Simulation summary

r2SCAN gives Cs3As2F9 (P-3m1) a distance to the convex hull of 38 meV/atom, a cohesive energy of 3.73 eV atom⁻¹ and a crystallographic density D_x of 4.01 g/cm³.